| formula | symmetry | system | method | remark | result |
|---|---|---|---|---|---|
| Hf2RhZn | P4/mmm | - | HSE06 | - | calculated bandgap energy 0.00 eV |
| tetragonal PoAlGaSe4 | I-4, tetragonal | - | HSE06 | - | calculated bandgap energy 2.16 eV |
| monoclinic NaLi3Be2S4 | Cm, monoclinic | - | PBEsol | - | lowest zone-centre optic mode frequency (negative when imaginary) 98.99 cm-1 |
| monoclinic Mg2RuInGa2 | C2/m, monoclinic | - | r2SCAN | - | mean nearest-neighbour (NN) distance of gallium for a coordination number of 12 2.903 angstrom; mean nearest-neighbour (NN) distance of indium for a coordination number of 12 2.920 angstrom |
| Rb2Ca2SbBi | P4mm | on the lattice of K2Ca2SbBi | r2SCAN | without LO-TO splitting | ω_max(Γ) 204 cm-1 |
| Y3AlAs4 | R3m | - | PBEsol | - | average electron effective mass 0.15 mₑ |
| monoclinic GaAlInB2N5 | Cm, monoclinic | -1.6% biaxial strain in the (001) plane | PET-OMat-S (machine-learned potential) | - | volume 9.4 A^3/atom |
| monoclinic YSc3O8 | Cm, monoclinic | - | SOGGA11-X | - | calculated bandgap energy 7.64 eV |
| tetragonal Ta2CrMn | P4/mmm, tetragonal | - | r2SCAN | - | N(E) within ~0.2 eV of EF 0.737 states/eV per atom; Fermi velocity averaged over the Fermi surface 3.905 10⁵ m/s |
| tetragonal LaRh2Si2N | I4/mmm, tetragonal | +3% biaxial strain in the (100) plane | r2SCAN | without LO-TO splitting | ω_max(Γ) 849 cm-1 |
| Ga4N3As | P3m1 | - | r2SCAN | - | volume 13.8 A^3/atom |
| orthorhombic Ge2As2O | Cmc21, orthorhombic | - | PBEsol | - | polycrystalline transverse sound velocity 2.038 km/s; Debye temperature from elastic constants 243.2 K |